Computed values

1. ZnPdF6 in No. 148, (11-20) face, film 10.0 angstroms in thickness: r²SCAN electron affinity 7.76 eV
2. ordered Mg0.5Zn0.5Se in No. 122, (110) face, film 8.2 angstroms in thickness: PBEsol electron affinity 3.69 eV
3. ordered AlP0.5As0.5, slab model of the (110) surface, thickness ≈ 8 Å, Sb substituted for the outermost As: r²SCAN electron affinity 4.18 eV
4. SnTa2O6 in No. 12, (110) face, film 10.6 angstroms in thickness: PBEsol electron affinity 4.47 eV
5. Zn4BeS5 in No. 160, (11-20) face, film 3.7 angstroms in thickness: r2SCAN+D3(BJ)-ATM electron affinity 2.92 eV
6. SrBa2S3 in No. 164, (10-10) face, film 15.2 angstroms in thickness: HSE06 electron affinity 2.08 eV
7. copper gallium telluride (CuGaTe2), slab model of the (110) surface, thickness ≈ 8 Å, Se substituted for the outermost Te: HSE06 electron affinity 3.72 eV
8. BiSnCuSe3 in No. 11, (001) face, film 8.8 angstroms in thickness: PBEsol electron affinity 3.92 eV
9. lithium peroxide (LiO) in No. 62, (001) face, film 12.3 angstroms in thickness: HSE06 electron affinity 0.99 eV
10. AuCsClF2 in No. 12, (010) face, film 9.8 angstroms in thickness: HSEsol electron affinity 4.70 eV
11. Bi2OSF2 in Pmc21, (110) surface, 10.3 Å film: vdW-DF3-opt2 electron affinity 4.42 eV
12. HfSSe in No. 12, isolated sheet, 1 monolayer: r2SCAN+D3(BJ) electron affinity 5.10 eV
13. ordered Hg0.5Zn0.5O in No. 166, (10-10) face, film 5.5 angstroms in thickness: r2SCAN+D3(BJ) electron affinity 4.96 eV
14. AlB5N6 in No. 5, (100) face, film 4.0 angstroms in thickness: HSE06 electron affinity 5.88 eV
15. Hg2MgTe3 in No. 9, (010) face, film 13.7 angstroms in thickness: HISS electron affinity 3.98 eV
16. Y2CaSe4 in No. 74, (110) face, film 11.6 angstroms in thickness: HSEsol+SOC electron affinity 3.41 eV